crystal & symmetry & system & functional & remark & result \\
\hline
hydroxylated monoclinic HfO2(-111), with 2.3 terminal OH and 2.3 bridging OH per nm² & - & O atom (bonded to C, and to Hf of the surface) of intact adsorbed hexafluoroacetylacetone (enol), coverage 0.76 per nm² & PBEsol ΔSCF on r2SCAN+rVV10 geometries & not checked against measurements; at best metastable, as a reacted form is lower; a bond of the surface opens & core-level O 1s binding-energy shift (relative to O bonded to C in gaseous Hhfac) -2.11 eV \\
dried amorphous SiO2, with strained, exposed Si and 1.4 free OH per nm² & - & O atom (bonded to H and S; donating an H bond to O) of intact adsorbed MeSO3H, coverage 0.69 per nm² & HSE06 ΔSCF on r2SCAN+rVV10 geometries & not checked against measurements; one small patch, and a learned potential made the glass; the surface is metastable, as it has a lower form; at best metastable, as a reacted form is lower & core-level O 1s binding-energy shift (relative to O bonded to H and S in gaseous MeSO3H) 0.11 eV \\
adsorbate-free Cu (111) facet & - & O atom (in CO; bonded to C) of reacted Fe(CO)5 (split into C4FeO4 (on Cu) and CO (on Cu)), coverage = 1.14/nm2 & r2SCAN ΔSCF on r2SCAN+rVV10 geometries & not checked against measurements; other products may be lower & ΔE$_B$(O 1s) vs. the mean for inequivalent C-bound O in Fe(CO)$_5$(g) after adding the work function Φ of the adsorbate-free surface -3.85 eV; initial-state part of the O 1s shift (relative to O bonded to C in gaseous Fe(CO)5, the mean over its unlike such atoms, after adding the adsorbate-free surface's work function) -0.34 eV; final-state (screening) part of the O 1s shift (relative to O bonded to C in gaseous Fe(CO)5, the mean over its unlike such atoms, after adding the adsorbate-free surface's work function) -3.51 eV \\
amorphous In-Ga-Zn oxide (In:Ga:Zn = 1:3:2) & - & hydroxyl's O at interstitial H (charge -1; with two electrons trapped on metals) & HSE06 ΔSCF on r2SCAN geometries & a learned potential made the glass; without the cell's charged background, about 0.2 eV higher per unit of positive charge; some sites may ionize in a larger cell; some sites include a lasting rearrangement of the glass; most sites are probably less stable than at charge +1 & mean O 1s binding energy of 21 sites minus that of all O atoms in the defect-free film 0.84 eV; ΔBE(O 1s) relative to the O mean in the defect-free film (min of 21 sites) -0.25 eV; O 1s chemical shift with respect to the average O 1s binding energy in the defect-free film, highest of 21 sites 1.63 eV; O 1s core-level binding energy shift relative to the O average in the defect-free film, averaged over the 7 sites bonded to 1 Ga and 1 Zn 0.88 eV; ΔE$_B$(O 1s) relative to the O average in the defect-free film (mean of the 3 sites coordinated to 1 In, 1 Ga and 1 Zn) 0.18 eV \\
Al$_2$O$_3$ on the cation-terminated (001) face of In$_{0.5}$Ga$_{0.5}$As & - & O atom (bonded to 2 Al at 1.73 to 1.83 Å with an angle of 131°; 4.6 Å from the defect's centre; 2.7 Å into the amorphous Al2O3 from the interface) at an As vacancy (charge +3; 1.9 Å into the In0.5Ga0.5As from the interface) in a stack & r2SCAN ΔSCF on HSE06 geometries & atoms' shifts narrowly missed their lab check; one small model of the interface; the alloy is an ordered stand-in; includes a wider rearrangement of the stack; a bond of the stack has broken; not converged with the cell's size & E$_B$ − ⟨E$_B$⟩ for O 1s (average taken inside the amorphous Al$_2$O$_3$ without the defect) -0.76 eV \\
amorphous indium gallium zinc oxide with an atomic ratio of In:Ga:Zn = 1:1:2 & - & O atom (of those within 4 Å) whose 1s level changes most at interstitial H (charge -1) & LAK ΔSCF on r2SCAN geometries & not checked against measurements; a learned potential made the glass; without the cell's charged background, about 0.2 eV higher per unit of positive charge; some sites include a lasting rearrangement of the glass; most sites probably have a lower form & mean O 1s binding energy of 21 sites minus that of all O atoms in the defect-free film -0.19 eV; ΔBE(O 1s) relative to the O mean in the defect-free film (min of 21 sites) -0.81 eV; O 1s chemical shift with respect to the average O 1s binding energy in the defect-free film, highest of 21 sites 0.45 eV; O 1s core-level binding energy shift relative to the O average in the defect-free film, averaged over the 5 sites bonded to 2 In and 2 Zn -0.29 eV; ΔE$_B$(O 1s) relative to the O average in the defect-free film (mean of the 4 sites coordinated to 1 In, 1 Ga and 2 Zn) 0.13 eV \\
SiO2 on the polar faces of 4H-SiC & - & O atom (bonded to 2 Si at 1.62 Å with an angle of 166°; 2.3 Å from the defect's centre; 1.8 Å into the amorphous SiO2 from the interface at the C face (000-1) of 4H-SiC) at interstitial H (charge 0; spin moment 1 μB; 0.3 Å into the amorphous SiO2 from the interface at the C face (000-1) of 4H-SiC) in a stack & HSE06 ΔSCF & atoms' shifts narrowly missed their lab check; one small model of the interface; the mean of any spin-split line & ΔBE (O 1s, same atom, with defect minus without) 0.02 eV \\
Al$_2$O$_3$/SiO$_2$ bilayer on (001) silicon & - & O atom (bonded to 2 Si at 1.62 to 1.64 Å with an angle of 117°; 2.5 Å into the amorphous SiO2 from the Si/SiO2 interface at the channel's lower face) in a stack & HSE06 ΔSCF & atoms' shifts narrowly missed their lab check; one small model of the interface & O 1s core-level shift relative to the mean binding energy inside the amorphous SiO$_2$ on the channel's top face 0.11 eV \\
ordered Hf$_{0.5}$Zr$_{0.5}$O$_2$ & Pc & native oxygen interstitial (O$_{\mathrm{i}}$), polar orthorhombic phase, Hf and Zr in alternate (001) planes, charge -2, atom: O with 3 Zr at 2.09 to 2.85 Å, 1 Hf at 2.10 Å and 6 O at 2.30 to 2.70 Å, part of the defect & HSE06 ΔSCF on r2SCAN geometries & such values missed their lab check & O 1s core-level binding energy shift relative to the average over O sites in the perfect crystal -1.17 eV \\
monoclinic O$_2$Zr & P2$_1$/c & scandium substituting for zirconium (Sc$_{\mathrm{Zr}}$), charge -1, atom: O with 2 Zr at 2.03 to 2.12 Å and 1 Sc at 2.07 Å, 2.1 Å from the defect & r2SCAN ΔSCF & such values missed their lab check & O 1s XPS chemical shift vs. the equivalent site in the defect-free crystal -0.47 eV; O 1s core-level binding energy shift relative to the average over O sites in the perfect crystal -0.69 eV; O 1s initial-state CLS vs. the equivalent site in defect-free bulk -0.46 eV; final-state contribution to the O 1s core-level shift relative to the same site in the perfect crystal -0.01 eV \\
adsorbate-free Ir (111) facet & - & O atom (bonded to C, and to Ir of the surface) of intact adsorbed EtCOOH, coverage = 0.98/nm2 & RPBE ΔSCF on r2SCAN+rVV10 geometries & not checked against measurements & core-level O 1s binding-energy shift (relative to O bonded to C in gaseous EtCOOH, after adding the adsorbate-free surface's work function) -0.55 eV \\
Si(100)-(2×1):H,OH with one of each on every dimer and all OH along the same edge of the row & - & O atom (in C2HF3O2; bonded to H and C) of reacted CF3COOH (inserted into a surface Si-Si bond), coverage = 0.85/nm2 & r2SCAN ΔSCF on r2SCAN+rVV10 geometries & not checked against measurements; other products may be lower & O 1s core-level shift (CLS) from the O with H and C as bonded neighbors in an isolated CF$_3$COOH molecule -3.63 eV; initial-state part of the O 1s shift (relative to O bonded to H and C in gaseous CF3COOH) -1.39 eV; final-state (screening) part of the O 1s shift (relative to O bonded to H and C in gaseous CF3COOH) -2.24 eV \\
amorphous indium gallium zinc oxide with an atomic ratio of In:Ga:Zn = 4:2:3 & - & O atom (neighbours In at 2.10 Å (which has 5 O), In at 2.18 Å (5 O), In at 2.18 Å (5 O), In at 2.52 Å (6 O); 2.43 Å from the defect) at an O vacancy holding two H (charge 0; as two H on metals; the missing O was bonded to 3 In; nearest metals In at 1.9 Å, In at 2.2 Å, In at 2.3 Å, Zn at 2.9 Å and Zn at 3.2 Å) & r2SCAN ΔSCF & not checked against measurements; a learned potential made the glass & XPS chemical shift ΔE$_b$ of the O 1s level relative to its mean in the defect-free film -0.73 eV \\
amorphous indium gallium zinc oxide with an atomic ratio of In:Ga:Zn = 1:2:1 & - & O atom (neighbours Ga at 1.81 Å (which has 4 O), In at 2.10 Å (5 O), In at 2.19 Å (6 O); 2.87 Å from the defect) at an O vacancy (charge +2; the missing O was bonded to 1 In, 1 Ga and 1 Zn; nearest metals Zn at 2.1 Å, Ga at 2.7 Å, In at 2.9 Å, Zn at 3.4 Å and Ga at 3.5 Å) & r2SCAN ΔSCF & not checked against measurements; a learned potential made the glass; includes a lasting rearrangement of the glass; without the cell's charged background, about 0.2 eV higher per unit of positive charge & XPS chemical shift ΔE$_b$ of the O 1s level relative to its mean in the defect-free film 0.08 eV \\
amorphous indium gallium zinc oxide with an atomic ratio of In:Ga:Zn = 2:1:1 & - & O atom (of a hydroxyl; neighbours In at 2.14 Å (which has 5 O), In at 2.35 Å (6 O), In at 2.41 Å (6 O); H at 0.976 Å; 0.98 Å from the defect) at interstitial H (charge -1; as a hydroxyl; nearest metals In at 2.4 Å, In at 2.6 Å, Zn at 2.6 Å, In at 2.6 Å and In at 3.3 Å) & HSE06 ΔSCF on r2SCAN geometries & a learned potential made the glass; it may ionize in a larger cell; metals trap two of the electrons, and in HSE06 such forms are almost never as stable as charge +1; without the cell's charged background, about 0.2 eV higher per unit of positive charge & XPS chemical shift ΔE$_b$ of the O 1s level relative to its mean in the defect-free film 0.79 eV \\
GaInO$_4$Zn & P2/m & vacancy-aluminum pair (V$_{\mathrm{In}}$–Al$_{\mathrm{Zn}}$), Ga and Zn ordered in rows, charge -2, on the In site with 6 O at 2.15 to 2.21 Å, atom: O with 1 Al at 1.75 Å and 2 In at 2.11 Å, 1.7 Å from the defect & r2SCAN ΔSCF & such values missed their lab check & O 1s XPS chemical shift vs. the equivalent site in the defect-free crystal -0.99 eV; O 1s core-level binding energy shift relative to the average over O sites in the perfect crystal -1.23 eV; O 1s initial-state CLS vs. the equivalent site in defect-free bulk -1.46 eV; final-state contribution to the O 1s core-level shift relative to the same site in the perfect crystal 0.47 eV \\
wurtzite OZn & P6$_3$mc & silicon-sodium pair (Si$_{\mathrm{Zn}}$–Na$_{\mathrm{Zn}}$), charge +1, atom: O with 1 Si at 1.63 Å, 2 Zn at 2.07 to 2.09 Å and 1 Na at 2.26 Å, 1.6 Å from the defect & PBEsol ΔSCF on r2SCAN geometries & such values missed their lab check & O 1s core-level binding energy shift from the defect-free crystal 1.30 eV \\
adsorbate-free Ru (0001) facet & - & O atom (bonded to C, and to Ru of the surface) of intact adsorbed tBuCOOH, coverage = 0.99/nm2 & PBEsol ΔSCF on r2SCAN+rVV10 geometries & not checked against measurements & core-level O 1s binding-energy shift (relative to O bonded to C in gaseous tBuCOOH, after adding the adsorbate-free surface's work function) -0.55 eV \\
amorphous indium gallium zinc oxide with an atomic ratio of In:Ga:Zn = 1:4:1 & - & O atom (neighbours Ga at 1.84 Å (which has 5 O), Ga at 2.09 Å (6 O), In at 2.20 Å (5 O), Ga at 2.25 Å (4 O); 2.43 Å from the defect) at an O vacancy (charge 0; the missing O was bonded to 3 Ga; nearest metals Ga at 1.5 Å, Ga at 1.7 Å, Ga at 2.3 Å, Ga at 3.1 Å and Zn at 3.1 Å) & r2SCAN ΔSCF & not checked against measurements; a learned potential made the glass & XPS chemical shift ΔE$_b$ of the O 1s level relative to its mean in the defect-free film -0.29 eV \\
TiN(001)/a-HfO$_2$/TiN(001) stack with 5.2 extra O atoms per nm² & - & O atom (bonded to 2 Hf at 2.05 to 2.07 Å and 1 Ti at 2.13 Å; 2.4 Å from the defect's centre; 2.1 Å into the amorphous HfO2 from the electrode's outer plane) at interstitial O (1.5 Å into the amorphous HfO2 from the electrode's outer plane) in a stack & r2SCAN ΔSCF & atoms' shifts narrowly missed their lab check; one small model of the interface; the stack has a lower, rebuilt form; includes a wider rearrangement of the stack; atoms move off their sites & ΔBE (O 1s, same atom, with defect minus without) -0.53 eV \\
amorphous In-Ga-Zn oxide (In:Ga:Zn = 5:1:3) & - & O atom (of a hydroxyl; neighbours Zn at 2.03 Å (which has 3 O), In at 2.18 Å (5 O), In at 2.36 Å (6 O); H at 1.002 Å; 1.0 Å from the defect) at interstitial H (charge -1; as a hydroxyl; nearest metals Zn at 2.4 Å, In at 2.6 Å, Zn at 2.6 Å, In at 2.7 Å and Zn at 2.9 Å) & r2SCAN ΔSCF & a learned potential made the glass; it may ionize in a larger cell; metals trap two of the electrons, and in HSE06 such forms are almost never as stable as charge +1; includes a lasting rearrangement of the glass; without the cell's charged background, about 0.2 eV higher per unit of positive charge & XPS chemical shift ΔE$_b$ of the O 1s level relative to its mean in the defect-free film 0.90 eV \\
In-Zn-O in the amorphous phase (In:Zn at. ratio 2:1) & - & O atom (neighbours Zn at 1.97 Å (which has 4 O), In at 2.20 Å (5 O), In at 2.27 Å (7 O), In at 2.37 Å (6 O); 2.76 Å from the defect) at an O vacancy (charge +2; the missing O was bonded to 3 In; nearest metals In at 2.1 Å, In at 2.6 Å, In at 3.4 Å, In at 3.5 Å and In at 3.5 Å) & LAK ΔSCF on r2SCAN geometries & not checked against measurements; a learned potential made the glass; without the cell's charged background, about 0.2 eV higher per unit of positive charge & XPS chemical shift ΔE$_b$ of the O 1s level relative to its mean in the defect-free film 0.13 eV \\
sapphire (Al$_2$O$_3$) & - & hafnium substituting for aluminum (Hf$_{\mathrm{Al}}$), charge +1, atom: O with 3 Al at 1.85 to 2.02 Å and 1 Hf at 1.97 Å, 2.0 Å from the defect & PBEsol ΔSCF on r2SCAN geometries & such values missed their lab check & O 1s core-level binding energy shift from the defect-free crystal 0.66 eV \\
clean TiN(100) & - & O atom (bonded to N, and to Ti of the surface) of intact adsorbed N2O, coverage = 0.86/nm2 & RPBE ΔSCF on r2SCAN+rVV10 geometries & not checked against measurements; at best metastable, as a reacted form is lower & chemical shift of the oxygen 1s binding energy relative to oxygen bonded to nitrogen in N$_2$O vapour, corrected by adding the work function of the adsorbate-free surface -7.58 eV \\